Simulation summary

* BiScTe3 (R3m), sheet, 2 layers: LDA+SOC (remark: doubtful) CBM depth below vacuum 5.2 eV
* Sn3Ge7Si2 (C2, No. 5), neutral Ge on the Si site, cell size N_atoms = 36: PBEsol density of states within about 0.4 eV of the Fermi energy 0.092 states/eV per atom
* Sr2GdO4 (Pbam, No. 55): OFR2 density of states within about 0.4 eV of the Fermi energy 0.389 states/eV per atom, largest atomic spin magnetic moment 6.477 μB
* Al2CO (110) surface (I-42d, No. 122), 7.8 Å slab: LDA ionization potential (IP) 5.1 eV
* MgYSc2Cu4 (R-3m, No. 166), neutral B interstitial, cell size N_atoms = 32: r2SCAN (remark: doubtful) density of states within about 0.4 eV of the Fermi energy 0.590 states/eV per atom
* Ga3AlP3As (010) surface (Pmm2, No. 25), 9.7 Å slab: WC ionization potential (IP) 5.2 eV
* La2Rh2Pd (P4/mbm, No. 127): PBEsol volume per atom 21 A^3/atom
* Fe4CoSi (P4/mmm), (101) surface, 10.6 Å film: r2SCAN density of states within about 0.2 eV of the Fermi energy 0.494 states/eV per atom, spin polarization near the Fermi level -27.44 %, largest atomic spin magnetic moment 3.127 μB
* CsBr3 (R-3m), (11-20) surface, 16.0 Å film: v2-sregTM CBM depth below vacuum 4.2 eV
* Ti3Al7 (P-1, No. 2), Sn at the Al position (site 3 of 4), site fraction 1/21: rev-vdW-DF2 (remark: doubtful: it includes the strain energy of another functional's geometry) energy of substitution 1.0 eV
* Sn7Ge2Si7 (P2), neutral Sn-on-Ge antisite, 32-atom cell, from the pure elements: rev-vdW-DF2 (remark: doubtful: it includes the strain energy of another functional's geometry) energy of formation 0.2 eV
* TaNiCu (11-20) surface (P-6m2, No. 187), 6.2 Å slab: rMS-RPBEl work function 4.6 eV
* Hf2Ru (110) surface (P4/mmm, No. 123), 6.8 Å slab: HISS density of states within about 0.2 eV of the Fermi energy 0.601 states/eV per atom
* L12 Fe3Pt (Pm-3m, No. 221), Cr at the Pt position, site fraction 1/8: BEEF-vdW (remark: doubtful) energy of substitution 1.0 eV
* Hg5ZnS3Se3 (P3m1, No. 156), P at the S position (site 3 of 3), site fraction 1/9: PBEsol computed energy gap between occupied and unoccupied states 0.000 eV
* Ti2Ru3Ga (P4/mmm): HSE12s density of states within about 0.2 eV of the Fermi energy 0.343 states/eV per atom
* Rb4KF5 (I4/m), (110) surface, 12.4 Å film: r²SCAN+rVV10 (remark: doubtful: it includes the strain energy of another functional's geometry) specific surface energy 0.4 J/m2
* clinopyroxene MgGeO3 (C2/c), Au substituting for Mg (site 2 of 2), 12.5% Au: r2SCAN net magnetic moment of the simulation cell (spin only) 1 μB, largest atomic spin magnetic moment 0.521 μB
* ScHfCo2 (110) surface (P4/mmm, No. 123), 4.4 Å slab: r2SCAN mean nearest-neighbor separation 2.490 angstrom, slab thickness between the outermost nuclei 2.393 angstrom, minimum interatomic distance 2.460 angstrom
* SrCaAg2As2 (P-3m1), (11-20) surface, 6.7 Å film: HSE06 computed smallest valence-to-conduction band gap at the same k-point 0.468 eV
* FeBi2F8 (001) surface (C2/m, No. 12), 8.8 Å slab: HISS largest atomic spin magnetic moment 3.618 μB
* RhIn2 (111) surface (Fm-3m, No. 225), 14.5 Å slab: LDA (remark: doubtful) density of states within about 0.2 eV of the Fermi energy 0.606 states/eV per atom
* Mg19Sn2In3 (P1, No. 1), near configuration: PBEsol density of states within about 0.4 eV of the Fermi energy 0.425 states/eV per atom
* NbW3Mo6 (P2_1/m, No. 11): r2SCAN volume per atom 16 A^3/atom
* In4Ga3P2As5 (R3m, No. 160), neutral As monovacancy (site 1 of 5), cell size N_atoms = 42: r2SCAN (remark: doubtful: the moment doesn't fit the electron count, so bands are partly filled on this k-mesh) computed energy gap between occupied and unoccupied states 0.000 eV
* Pd6Se7Cl (Pm, No. 6), two widely spaced dopants: LDA density of states within about 0.4 eV of the Fermi energy 0.565 states/eV per atom
* MnFe2Co3Ni4 (Pmm2, No. 25): SevenNet-0 (machine-learned potential) shear modulus (VRH average) 63.27 GPa, VRH-averaged elastic modulus E 170.4 GPa, highest phonon frequency at q = 0 for the cell used in the calculation 277.5 cm^-1, energy relative to the composition-weighted average of MnFe5Ni4 and MnCo5Ni4 in their Pmmm forms 2.079 meV atom⁻¹, VRH Poisson's ratio 0.347, aggregate compressional wave velocity V_P 5.501 km/s
* CuGaSe2 (I-42m): PBEsol ΔE_f -0.3 eV atom⁻¹; vs experiment: CuGaSe2 (I-42d): formation enthalpy = -316.6 kJ/mol
* InSbSe3 (100) surface (Pnma, No. 62), 10.1 Å slab: HSE06 CBM depth below vacuum 4.7 eV
* Ta3NbMo4 (Im-3m): HSE06 density of states within about 0.4 eV of the Fermi energy 0.668 states/eV per atom, highest phonon frequency at q = 0 for the cell used in the calculation 247.0 cm^-1, energy relative to the composition-weighted average of Ta3Mo5 and Ta3Nb5 in their Im-3m forms -47.04 meV atom⁻¹
* TaCrN (10-10) surface (P31m, No. 157), 8.7 Å slab: r2SCAN (remark: doubtful) mean nearest-neighbor separation 1.993 angstrom, slab thickness between the outermost nuclei 7.459 angstrom, minimum interatomic distance 1.900 angstrom
* Pd7Ag6 (R-3m), (10-11) surface, 8.8 Å film: HSE06 computed bandgap 0.0 eV